| compound | symmetry | case | method | remark | result |
|---|---|---|---|---|---|
| CHOH(ads) → CH(ads) + OH(ads) on Ru(10-11) | - | - | harmonic transition-state theory on rev-vdW-DF2 | this method missed its lab check on barriers | log10(kf/s⁻¹) at 200 °C 10.6; log10(kf/s⁻¹) at 300 °C 11.0; log10(kf/s⁻¹) at 400 °C 11.3; log10 of the reverse rate constant in s⁻¹ at 300 °C, per site at unit coverages -5.0 |
| monoclinic zirconium(IV) oxide | P2_1/c, No. 14 | ruthenium dopant on a zirconium site, total magnetic moment 2 μB for q = 0 and 1 μB for q = -1 | HISS | this method missed its lab check | (0/-) defect level above the top of the valence band 3.14 eV; (0/-) defect level below the bottom of the conduction band 2.99 eV |
| wurtzite gallium mononitride | - | nitrogen self-interstitial adjacent to a nitrogen self-interstitial, charge +2, Cs symmetry, local vibrational mode: the highest of 8 found about its light atoms, shared by the defect's N and N | HSE06 at r2SCAN's lattice | the defect has a further local mode, which wasn't calculated | harmonic vibrational frequency 1496 cm^-1 |
| isolated neutral V–Ba atom pair | - | lowest state found, a positive value means Ba is the positive end of the dipole | scalar-relativistic r2SCAN | - | net electric dipole at a pair distance of 2.2 Å 3.97 D; net electric dipole at a pair distance of 2.4 Å 2.60 D |
| MoF6 adsorbed on hydroxylated anatase TiO2(001), with 4.7 terminal OH per nm² | - | coverage 0.78 per nm², intact | rev-vdW-DF2//r2SCAN+rVV10 | not checked against measurements; the real surface's reconstruction is left out; at best metastable, as a reacted form is lower in r2SCAN+rVV10 | adsorption energy (negative if bound) -0.78 eV |
| silicon (111), monolayer hydrogen-terminated (one H per top Si atom), after 0.9 H per nm² are replaced by bromine | - | 1.15 nm² slab cell | r2SCAN+rVV10 | from a provisional projection | average back-bond ICOHP to Si before surface modification (bonds that stay intact, surface Si that receives 1 added Br) -5.55 eV; bond-averaged ICOHP for intact back bonds from surface Si with 1 added Br to neighboring Si, after modification -5.57 eV |
| reaction in which H2O2 oxidises the Ge–Ge bond of the germanium model fragment GeH(GeH3)2-GeH3 in an aqueous medium | - | one-step oxidation, [etchant] = 1 M, 3 extra explicit H2O | ωB97M-V/C-PCM//B3LYP-D4 | this method missed its lab check | ΔG(separated reactants → reactant complex) at 25 °C 40.8 kJ mol⁻¹; product-complex free energy at 25 °C, referenced to the free reactants -303.6 kJ mol⁻¹ |
| gaseous SiMe(OEt)2⁻ | - | singlet, anion of: diethoxo(methyl)silicon | ωB97X-D3(BJ) | - | E_ZPE 4.832 eV |
| (001)Si/SiO2 structure (model no. 2) | - | O atom (bonded to 2 Si at 1.59 to 1.84 Å with an angle of 90°; 0.0 Å from the defect's centre; 2.6 Å into the amorphous SiO2 from the interface) at an O dangling bond (backed by one Si) (charge -1; 2.6 Å into the amorphous SiO2 from the interface) in a stack | HSE06 ΔSCF | atoms' shifts narrowly missed their lab check; one small model of the interface | O 1s chemical shift from the average binding energy in the bulk-like region of the amorphous SiO2 in the absence of the defect -3.21 eV |
| gas-phase reaction IrF5 + H2 → IrHF4 + HF | - | - | PBE0-D3(BJ) | not checked against measurements; spin-orbit coupling is treated only roughly; a ground state's spin is unsure | 298 K reaction enthalpy -167.8 kJ mol⁻¹; reaction entropy at 298 K and 1 bar 16 J/(mol K) |
| gas-phase dissociation IrCp(CO)(NCMe) → Ir(CO)(NCMe) + Cp | - | NCMe: acetonitrile | ωB97M-V//ωB97X-D3(BJ) | not checked against measurements | energy required to break the bond at T = 0 K 3.05 eV |
| the gas-phase silylation TiCl4 + SiHCl3 → Ti(SiCl3)Cl3 + HCl | - | - | CCSD(T)//ωB97X-D3(BJ) | not checked against measurements | ΔHr(T = 298 K) 155.5 kJ mol⁻¹ |
| low-density a-InGaZnO4 (ρ = 5.53 g/cm³) | - | Ga atom (bonded to 4 O; 3.90 Å from the defect) at an O vacancy holding one H (charge -1; as H on metal; the missing O was bonded to 1 In, 1 Ga and 1 Zn; nearest metals Zn at 1.8 Å, In at 2.4 Å, Ga at 2.8 Å, In at 2.9 Å and Zn at 3.0 Å) | r²SCAN | not checked against measurements; a learned potential made the glass; metals trap two of the electrons, and in HSE06 such forms are almost never as stable as charge +1; includes a lasting rearrangement of the glass; without the cell's charged background, about 0.2 eV higher per unit of positive charge; with the core hole its sign may differ | Ga 1s binding energy shift without final-state effects, relative to the Ga average in the defect-free film 0.25 eV; Ga 1s binding energy shift in the initial-state approximation, relative to the same atom without the defect 0.11 eV |
| amorphous In-Ga-Zn oxide (In:Ga:Zn = 1:2:1) | - | Zn atom (bonded to 5 O; 2.48 Å from the defect) at interstitial H (charge -1; as a hydroxyl; nearest metals Ga at 2.4 Å, Zn at 2.5 Å, Zn at 2.5 Å, In at 2.6 Å and Ga at 2.8 Å) | r²SCAN | not checked against measurements; a learned potential made the glass; metals trap two of the electrons, and in HSE06 such forms are almost never as stable as charge +1; without the cell's charged background, about 0.2 eV higher per unit of positive charge; with the core hole its sign may differ | Zn 1s binding energy shift without final-state effects, relative to the Zn average in the defect-free film -0.13 eV; Zn 1s binding energy shift in the initial-state approximation, relative to the same atom without the defect 0.01 eV |
| the reaction CH3C(O)2CHC(CH3)O* + O* → CH3C(O)2CHC(CH2)O* + OH* on Rh(211) | - | - | harmonic transition-state theory on rev-vdW-DF2 | this method missed its lab check on barriers | lg(kf/s⁻¹) at 200 °C, site-normalised, unit coverages 2.8; lg(kf/s⁻¹) at 300 °C, site-normalised, unit coverages 4.4; lg(kf/s⁻¹) at 400 °C, site-normalised, unit coverages 5.5; log10 of the reverse rate constant in s⁻¹ at 300 °C, per site at unit coverages -0.2 |
| Pca2_1 HfO2 (001) slab in vacuum (6 cation layers) | - | polar axis c, 1×2 cell, with 2 × (OH⁻ added on the positive face and H⁺ added on the negative face), doped with 1 N for O and 1 F for O per 52 Å² cell, dopants in the outermost cation layer at the polarization's positive face | PBEsol on r2SCAN+rVV10 geometries | not checked against measurements; includes a lasting rearrangement of the host; sensitive to the arrangement of H | doping-induced change in the vacuum level difference (positive polar surface minus negative polar surface) -0.25 eV |